With dielectric-dependent r²SCAN hybrid on r²SCAN geometries, we obtain for interstitial B at the Si core of the basal 30° Shockley partial in SiC (space group P63mc) (4H polytype, Burgers vector 1/3⟨1-100⟩, line along ⟨11-20⟩, glide plane (0001), core structure: glide set, with its core atoms paired along the line, one defect per 12.3 Å of line) (remark: the same calculation in r2SCAN missed its lab check in Si) a dislocation binding energy of the defect with charge +1, positive if attractive of 2.49 eV.
Calculations on silver interstitial at an edge dislocation with Burgers vector b = 1/2⟨110⟩ in Ag (metallic silver) (space group Fm-3m) (Burgers vector 1/2⟨110⟩, line along ⟨112⟩, glide plane (111), one defect per 9.9 Å of line) with DFT (PBEsol) (remark: the same calculation in r2SCAN missed its lab check; may not be converged with the cell's size) yield a defect–dislocation interaction energy, with attraction counted as positive of 1.89 eV.
With DFT (r2SCAN), we obtain for Ti on Ge's site at the perfect screw dislocation in Ge (space group Fd-3m) (Burgers vector 1/2⟨110⟩, line along ⟨110⟩, core structure: glide set, reconstructed with a double period, one defect per 16.1 Å of line) (remark: this method missed its lab check in Si; the clean core has a lower form, which was corrected for) a defect–dislocation interaction energy, attraction counted as positive, Fermi energy 0.05 eV above the valence band edge of 1.10 eV and a defect–dislocation interaction energy, attraction counted as positive, Fermi energy 0.15 eV above the valence band edge of 1.13 eV.
With DFT (r2SCAN), we obtain for substitutional As on the N site at a pure-screw threading dislocation (b = c) in AlN (aluminium nitride) (space group P63mc) (Burgers vector [0001], line along [0001], lowest core structure found, one defect per 10.0 Å of line) (remark: this method missed its lab check in Si; the core shifts or is rebuilt, so it depends on the defects' spacing) a defect–dislocation interaction energy, attraction counted as positive, Fermi energy 1.18 eV above the valence band edge of 6.28 eV and a defect–dislocation interaction energy, attraction counted as positive, Fermi energy 3.33 eV above the valence band edge of 5.24 eV.
Calculations on Te_As at the As core of the perfect 60° dislocation in GaAs (gallium monoarsenide) (space group F-43m) (Burgers vector 1/2⟨110⟩, line along ⟨110⟩, glide plane (111), core structure: glide set, with a 5/7 ring and a single period, one defect per 16.0 Å of line) with HSE06 on r²SCAN geometries (remark: the same calculation in r2SCAN missed its lab check in Si; includes the potential of a charged line, which depends on the cell) yield a dislocation binding energy of the defect with charge +1, positive if attractive of 0.37 eV.
With dielectric-dependent r²SCAN hybrid on r²SCAN geometries, we obtain for 30° Shockley partial dislocation with an V interstitial in Si (elemental silicon) (space group Fd-3m) (Burgers vector 1/6⟨112⟩, line along ⟨110⟩, glide plane (111), core structure: glide set, with its core atoms paired along the line, one defect per 15.4 Å of line) (remark: the same calculation in r2SCAN missed its lab check) a dislocation binding energy of the defect with charge +1, positive if attractive of 0.18 eV.
Calculations on substitutional F on the N site at a pure-screw threading dislocation (b = c) in GaN (gallium mononitride) (space group P63mc) (Burgers vector [0001], line along [0001], lowest core structure found, one defect per 10.4 Å of line) with DFT (r2SCAN) (remark: this method missed its lab check in Si) yield a dislocation binding energy of the defect with charge +2, positive if attractive of 2.31 eV, a dislocation binding energy of the defect with charge +1, positive if attractive of 3.58 eV and a dislocation binding energy of the defect with charge 0, positive if attractive of 4.38 eV.
Calculations on Al-site Cu in the core of the 30° Al-core Shockley partial in AlP (aluminum monophosphide) (space group F-43m) (Burgers vector 1/6⟨112⟩, line along ⟨110⟩, glide plane (111), core structure: glide set, with its core atoms paired along the line, one defect per 15.5 Å of line) with DFT (r2SCAN) (remark: this method missed its lab check in Si) yield an Eb to the dislocation, attraction positive, EF − E_VBM = 55% of Eg, q = 0 at the core and -1 in the bulk of 1.87 eV and a dislocation binding energy of the defect with charge 0, positive if attractive of 2.39 eV.
Calculations on In-site As in the core of the 30° In-core Shockley partial in InP (indium monophosphide) (space group F-43m) (Burgers vector 1/6⟨112⟩, line along ⟨110⟩, glide plane (111), core structure: glide set, with its core atoms paired along the line, one defect per 16.7 Å of line) with DFT (r2SCAN) (remark: this method missed its lab check in Si; includes the potential of a charged line, which depends on the cell) yield an Eb to the dislocation, attraction positive, EF − E_VBM = 65% of Eg, q = +2 at the core and +1 in the bulk of 1.64 eV, a dislocation binding energy of the defect with charge +2, positive if attractive of 2.00 eV and a dislocation binding energy of the defect with charge +1, positive if attractive of 1.48 eV.
Calculations on interstitial oxygen at the 30° Shockley partial with an arsenic core in BAs (boron monoarsenide) (space group F-43m) (Burgers vector 1/6⟨112⟩, line along ⟨110⟩, glide plane (111), core structure: glide set, with its core atoms paired along the line, one defect per 13.5 Å of line) with HSE06 on r²SCAN geometries (remark: the same calculation in r2SCAN missed its lab check in Si) yield a defect–dislocation interaction energy, attraction counted as positive, Fermi energy 0.12 eV above the valence band edge of 1.78 eV and a defect–dislocation interaction energy, attraction counted as positive, Fermi energy 1.16 eV above the valence band edge of 1.78 eV.
With DFT (PBEsol), we obtain for Ar on Nb's site at the 1/2⟨111⟩ screw dislocation in Nb (space group Im-3m) (Burgers vector 1/2⟨111⟩, line along ⟨111⟩, one defect per 8.5 Å of line) (remark: the same calculation in r2SCAN missed its lab check in other metals) a defect–dislocation interaction energy, with attraction counted as positive of 0.57 eV.
Calculations on interstitial He at the 30° Shockley partial in C (space group Fd-3m) (Burgers vector 1/6⟨112⟩, line along ⟨110⟩, glide plane (111), core structure: glide set, with its core atoms paired along the line, one defect per 10.1 Å of line) with HSE06 on r²SCAN geometries (remark: the same calculation in r2SCAN missed its lab check in Si) yield a defect–dislocation interaction energy, attraction counted as positive, Fermi energy 0.07 eV above the valence band edge of 3.41 eV and a defect–dislocation interaction energy, attraction counted as positive, Fermi energy 5.13 eV above the valence band edge of 3.41 eV.
Calculations on Cu substituting for Zn at the S core of a 30° Shockley partial in ZnS (zinc monosulfide) (space group F-43m) (Burgers vector 1/6⟨112⟩, line along ⟨110⟩, glide plane (111), core structure: glide set, unreconstructed, one defect per 15.2 Å of line) with HSE06 on r²SCAN geometries (remark: the same calculation in r2SCAN missed its lab check in Si; includes the potential of a charged line, which depends on the cell) yield a dislocation binding energy of the defect with charge -1, positive if attractive of -0.31 eV.
With DFT (PBEsol), we obtain for the S interstitial at a ⟨100⟩ edge dislocation in Mo (molybdenum) (space group Im-3m) (Burgers vector ⟨100⟩, line along ⟨011⟩, glide plane (011), one defect per 8.9 Å of line) (remark: the same calculation in r2SCAN missed its lab check in other metals) a defect–dislocation interaction energy, with attraction counted as positive of 6.17 eV.
Calculations on substitutional Si on the P site at the P core of a Lomer dislocation in GaP (gallium monophosphide) (space group F-43m) (Burgers vector 1/2⟨110⟩, line along ⟨110⟩, glide plane (001), core structure: 5/7 ring, one defect per 15.4 Å of line) with HSE06 on r²SCAN geometries (remark: the same calculation in r2SCAN missed its lab check in Si; includes the potential of a charged line, which depends on the cell; the crystal between the cell's cores is strongly sheared) yield a dislocation binding energy of the defect with charge -1, positive if attractive of 1.01 eV.
With DFT (PBEsol), we obtain for Fe_Al at the 60° 1/2⟨110⟩ dislocation in Al (aluminium) (space group Fm-3m) (Burgers vector 1/2⟨110⟩, line along ⟨110⟩, glide plane (111), one defect per 8.5 Å of line) (remark: the same calculation in r2SCAN missed its lab check) a defect–dislocation interaction energy, with attraction counted as positive of 0.38 eV.
Calculations on substitutional Sn on the Ta site at the 1/2⟨111⟩ 71° mixed dislocation in Ta (elemental tantalum) (space group Im-3m) (Burgers vector 1/2⟨111⟩, line along ⟨111⟩, glide plane (110), one defect per 8.5 Å of line) with r²SCAN on PBEsol geometries (remark: this method missed its lab check) yield a defect–dislocation interaction energy, with attraction counted as positive of 0.06 eV.
With HSE06 on r²SCAN geometries, we obtain for the cadmium vacancy in the tellurium core of the 30° Shockley partial in CdTe (cadmium(II) telluride) (space group F-43m) (Burgers vector 1/6⟨112⟩, line along ⟨110⟩, glide plane (111), lowest core structure found, one defect per 18.5 Å of line) (remark: the same calculation in r2SCAN missed its lab check in Si) a defect–dislocation interaction energy, attraction counted as positive, Fermi energy 0.82 eV above the valence band edge of 0.98 eV and a defect–dislocation interaction energy, attraction counted as positive, Fermi energy 1.46 eV above the valence band edge of -0.30 eV.
With DFT (r2SCAN), we obtain for B substituting for Al at the As core of a 90° Shockley partial in AlAs (aluminium arsenide) (space group F-43m) (Burgers vector 1/6⟨112⟩, line along ⟨110⟩, glide plane (111), core structure: glide set, with the double-period reconstruction, one defect per 16.1 Å of line) (remark: this method missed its lab check in Si) a defect–dislocation interaction energy, attraction counted as positive, Fermi energy 0.78 eV above the valence band edge of 0.46 eV and a defect–dislocation interaction energy, attraction counted as positive, Fermi energy 1.18 eV above the valence band edge of 0.97 eV.
Calculations on substitutional Pt on the W site at the 1/2⟨111⟩ 71° mixed dislocation in W (wolfram) (space group Im-3m) (Burgers vector 1/2⟨111⟩, line along ⟨111⟩, glide plane (110), one defect per 8.2 Å of line) with DFT (PBEsol) (remark: the same calculation in r2SCAN missed its lab check) yield a defect–dislocation interaction energy, with attraction counted as positive of 1.30 eV.
With HSE06 on r²SCAN geometries, we obtain for interstitial zinc at the 30° Shockley partial with an aluminum core in AlSb (aluminium antimonide) (space group F-43m) (Burgers vector 1/6⟨112⟩, line along ⟨110⟩, glide plane (111), core structure: glide set, with its core atoms paired along the line, one defect per 17.5 Å of line) (remark: the same calculation in r2SCAN missed its lab check in Si) a dislocation binding energy of the defect with charge 0, positive if attractive of 0.54 eV and a dislocation binding energy of the defect with charge +2, positive if attractive of 1.18 eV.
With RPBE on PBEsol geometries, we obtain for Cr_Au at the 60° 1/2⟨110⟩ dislocation in Au (gold) (space group Fm-3m) (Burgers vector 1/2⟨110⟩, line along ⟨110⟩, glide plane (111), one defect per 8.7 Å of line) (remark: the same calculation in r2SCAN missed its lab check in other metals; only the best place tried, as it's hardly bound or is repelled) a defect–dislocation interaction energy, with attraction counted as positive of 0.00 eV.